Computed values

Calculations on SrAu2Zn2 (I4/mmm) with PBEsol yield a single-crystal elastic constant C33 of 108.3 GPa, a single-crystal elastic constant C44 of 23.88 GPa and a Poisson's ratio νH in the Hill approximation of 0.390.